GGA-PBEsol run on monoclinic ordered Hg₀.₂₅Zn₀.₇₅S [Cm, #8] finished: shortest nearest-neighbor distance = 2.302 Å
GGA-PBEsol run on monoclinic SnGe₂Se₃ [Cm, #8] finished: shortest nearest-neighbor distance = 2.628 Å
r²SCAN run on monoclinic ordered Ge₀.₅SiSn₀.₅C [Cm, #8] finished: shortest nearest-neighbor distance = 1.890 Å
r²SCAN run on monoclinic KO3Cl [P21/m] finished: shortest nearest-neighbor distance = 1.491 Å
GGA-PBEsol run on monoclinic TiGeSi [P2/c, #13] finished: shortest nearest-neighbor distance = 2.545 Å
GGA-PBEsol run on monoclinic ordered GeS₀.₅Se₀.₂₅Te₀.₂₅ [Cm, #8] finished: shortest nearest-neighbor distance = 2.467 Å
DFT-LDA run on monoclinic Al₉NbTa₂ [C2/m, #12] finished: shortest nearest-neighbor distance = 2.684 Å
GGA-PBEsol run on monoclinic Hf₃C₂N [C2/m, #12] finished: shortest nearest-neighbor distance = 2.266 Å
GGA-PBE run on Sn2Sb2Se5 [Cm] finished: shortest nearest-neighbor distance = 2.696 Å
GGA-PBEsol run on monoclinic ordered RuGe₀.₅Si₀.₅ [P2₁, #4] finished: shortest nearest-neighbor distance = 2.392 Å
GGA-PBEsol run on β-Lu₂Si₂O₇ finished: shortest nearest-neighbor distance = 1.641 Å
GGA-PBE run on monoclinic ordered In₀.₅Ga₀.₂₅Al₀.₂₅N [Cm, #8] finished: shortest nearest-neighbor distance = 1.935 Å
GGA-PBE run on monoclinic InCuTe₂ [C2/m, #12] finished: shortest nearest-neighbor distance = 2.779 Å
GGA-PBE run on monoclinic Al₃BP₄ [Cm, #8] finished: shortest nearest-neighbor distance = 2.051 Å
GGA-PBE run on theta-Al2O3 [C2/m] finished: shortest nearest-neighbor distance = 1.774 Å
GGA-PBE run on monoclinic Ni₃Pd₂ [C2/m, #12] finished: shortest nearest-neighbor distance = 2.522 Å
r²SCAN run on monoclinic AlGa₃N₃P [Cm, #8] finished: shortest nearest-neighbor distance = 1.967 Å
r²SCAN run on rhombohedral GaAs [R3̄m, #166], (0001) surface, 13.3 Å thick film (remark: doubtful) finished: shortest nearest-neighbor distance = 2.442 Å
GGA-PBE run on LuTaO4 [Pc] finished: shortest nearest-neighbor distance = 1.901 Å
GGA-PBEsol run on monoclinic Ni₃Sb₄ [C2/m, #12] finished: shortest nearest-neighbor distance = 2.539 Å
DFT-LDA run on monoclinic CuCoTi₂ [P2₁/m, #11] finished: shortest nearest-neighbor distance = 2.326 Å
GGA-PBEsol run on KY2AgO4 [C2/m] finished: shortest nearest-neighbor distance = 2.247 Å
DFT-LDA run on baddeleyite-type TaNO finished: shortest nearest-neighbor distance = 2.001 Å
GGA-PBE run on monoclinic HgPd₂Pt [C2/m, #12] finished: shortest nearest-neighbor distance = 2.806 Å
GGA-PBE run on monoclinic ordered Ga₀.₄Al₀.₆As₀.₄Sb₀.₆ [Cm, #8] finished: shortest nearest-neighbor distance = 2.491 Å
r²SCAN run on Ga2AlPAs2 [Cm] finished: shortest nearest-neighbor distance = 2.365 Å
GGA-PBEsol run on monoclinic Ga₂O₃ finished: shortest nearest-neighbor distance = 1.839 Å
GGA-PBEsol run on monoclinic AlGa₂In₃P₆ [C2, #5] finished: shortest nearest-neighbor distance = 2.380 Å
GGA-PBEsol run on monoclinic SnGe₂O₆ [C2/c, #15] finished: shortest nearest-neighbor distance = 1.753 Å
r²SCAN run on cubic Ga₃Lu [Pm3̄m, #221], (111) surface, 9.6 Å thick film (remark: doubtful) finished: shortest nearest-neighbor distance = 2.806 Å
GGA-PBE run on monoclinic ordered YSc₀.₅In₀.₅N₂ [Cm, #8] finished: shortest nearest-neighbor distance = 2.236 Å
GGA-PBE run on monoclinic KSbSe₂ [P2/c, #13] finished: shortest nearest-neighbor distance = 2.602 Å